{"compound": "AlBP2", "system": "two-dimensional (2D) nanosheet", "method": "PBE+D3", "remark": "doubtful: the cell and its end members may not have kept one structure", "energy of mixing from BP and AlP as such sheets [meV/atom]": 188.9}